DFT results

According to optB88-vdW, AuRhTe2 (space group R-3m) has a DOS within ~0.2 eV of E_F of 0.253 states/eV per atom and an average Fermi velocity of 3.767 10⁵ m/s.
At the revTPSS level, NiV (space group P4/mmm) shows a DOS within ~0.2 eV of E_F of 0.904 states/eV per atom and an average Fermi velocity of 3.732 10⁵ m/s.
At the WC level, Al3Ga2RuSc3 (space group P-62m) shows a DOS within ~0.2 eV of E_F of 0.540 states/eV per atom.
At the HSE06 hybrid DFT level, H-phase AlNTi2 (+1% (0001) biaxial strain) shows a DOS within ~0.2 eV of E_F of 0.355 states/eV per atom, a strain energy per atom of 2.761 meV atom⁻¹ and an avg. in-plane stress (+ = tension) of 3.450 GPa.
According to HSE06 hybrid DFT, Al2Ni4YZr (space group P-6m2) has a DOS within ~0.2 eV of E_F of 0.568 states/eV per atom, an isotropic shear modulus μ (Hill approximation) of 48.18 GPa, a Hill-averaged Young's modulus of 128.0 GPa, an elastic constant C11 of 213.2 GPa, an elastic constant C12 of 98.61 GPa and an elastic constant C13 of 81.28 GPa.
According to r2SCAN meta-GGA, MoNb3Ta2 (space group Amm2) has a DOS within ~0.2 eV of E_F of 1.128 states/eV per atom, a direction-averaged Drude plasma frequency of 7.108 eV and a bulk resistivity × MFP, directional mean of 5.666 10⁻¹⁶ Ω m².
According to rSCAN, Ge2SSeTe2 (space group Pm) has a DOS within ~0.2 eV of E_F of 0.055 states/eV per atom.
According to OFR2, Ta2TiMoSi4 (space group Pmm2) has a DOS within ~0.2 eV of E_F of 0.435 states/eV per atom.
At the r2SCAN+rVV10 level, CdPbSb4Sn2 (space group I-4) shows a DOS within ~0.2 eV of E_F of 0.314 states/eV per atom.
At the DFT-LDA level, L21 GaRu2V shows a DOS within ~0.2 eV of E_F of 0.219 states/eV per atom and an average Fermi velocity of 4.156 10⁵ m/s.
According to OFR2, AlCuNiPt (space group Pmmm) has a DOS within ~0.2 eV of E_F of 0.278 states/eV per atom.
According to DFT-LDA, AlO4W (space group Cmmm) has a DOS within ~0.2 eV of E_F of 0.222 states/eV per atom.
At the r2SCAN meta-GGA level, Hf2NSe (space group P63/mmc) shows a DOS within ~0.2 eV of E_F of 0.393 states/eV per atom.
At the r2SCAN-L level, BiCoS (space group Pmn21) (+0.75% (010) biaxial strain) shows a DOS within ~0.2 eV of E_F of 0.335 states/eV per atom, a strain energy per atom of 0.847 meV atom⁻¹ and an avg. in-plane stress (+ = tension) of 1.286 GPa.
According to optPBE-vdW, Cu3V (space group I4/mmm) (at the lattice parameters of VNi3) has a DOS within ~0.2 eV of E_F of 1.066 states/eV per atom, an average Fermi velocity of 1.918 10⁵ m/s, a spin polarization P close to the Fermi level of 37.26 % and a largest local magnetic moment (spin contribution) of 1.274 μB.
At the r2SCAN meta-GGA level, SeSn2 (space group P63/mmc) shows a DOS within ~0.2 eV of E_F of 0.420 states/eV per atom.
At the DFT-LDA level, Ge2PbSi2 (space group Imm2) shows a DOS within ~0.2 eV of E_F of 0.087 states/eV per atom.
At the LDA (VWN) level, NbPtSi (space group P63mc) (at the lattice parameters of HfPtSi) shows a DOS within ~0.2 eV of E_F of 1.006 states/eV per atom.
According to HSE06 hybrid DFT, Ga4La (space group I4/mmm) has a DOS within ~0.2 eV of E_F of 0.304 states/eV per atom, an elastic constant C11 of 67.44 GPa, an elastic constant C12 of 83.60 GPa, an elastic constant C13 of 58.32 GPa, an elastic constant C33 of 108.9 GPa and an elastic constant C44 of 49.40 GPa.
At the WC level, AlGa2Mo3Sb3 (space group Fmm2) (-1.6% (100) biaxial strain) shows a DOS within ~0.2 eV of E_F of 0.137 states/eV per atom.
At the HISS+SOC level, La2PdSi (space group Amm2) (at the lattice parameters of La2CuSi) shows a DOS within ~0.2 eV of E_F of 0.363 states/eV per atom and an average Fermi velocity of 2.861 10⁵ m/s.
At the HSE06 hybrid DFT level, YZnGa (space group P63mc) (at 12 GPa) shows a DOS within ~0.2 eV of E_F of 0.099 states/eV per atom.
At the DFT-LDA level, B11 AgTi (space group P4/nmm) shows a DOS within ~0.2 eV of E_F of 0.519 states/eV per atom and an average Fermi velocity of 3.668 10⁵ m/s.
At the DFT (PBEsol) level, ZrAg5 (space group P-62m) shows a DOS within ~0.2 eV of E_F of 0.623 states/eV per atom, an isotropic shear modulus μ (Hill approximation) of 40.17 GPa, a Hill-averaged Young's modulus of 108.7 GPa, an elastic constant C11 of 202.3 GPa, an elastic constant C12 of 108.7 GPa and an elastic constant C13 of 73.62 GPa.
At the HSE06 hybrid DFT level, AgNi3 (space group Pm-3m) (at the lattice parameters of Ni3In) shows a DOS within ~0.2 eV of E_F of 0.636 states/eV per atom, a spin polarization P close to the Fermi level of -71.55 % and a largest local magnetic moment (spin contribution) of 0.837 μB.
At the r2SCAN meta-GGA level, PrRhSi (space group P4/nmm) (remark: 4f moments left out) shows a DOS within ~0.2 eV of E_F of 0.553 states/eV per atom, a spin polarization P close to the Fermi level of 51.73 % and a largest local magnetic moment (spin contribution) of 0.105 μB.
At the SCAN level, Cu2GeSc2Sn (space group P3m1) shows a DOS within ~0.2 eV of E_F of 0.166 states/eV per atom.
At the DFT (PBEsol) level, AgCs3Te (space group P63/m) (-1.5% uniaxial deformation along [0001]) (remark: doubtful) shows a DOS within ~0.2 eV of E_F of 0.372 states/eV per atom.
At the SCAN level, La3SnZn2 (space group P4/mmm) shows a DOS within ~0.2 eV of E_F of 0.852 states/eV per atom.
At the TPSS level, C15 TaV2 (space group Fd-3m) shows a DOS within ~0.2 eV of E_F of 1.536 states/eV per atom.
At the DFT-LDA level, HfSiTa (space group P4/nmm) shows a DOS within ~0.2 eV of E_F of 0.411 states/eV per atom.
According to DFT (PBEsol), CeOsSi3 (space group I4mm) has a DOS within ~0.2 eV of E_F of 0.905 states/eV per atom.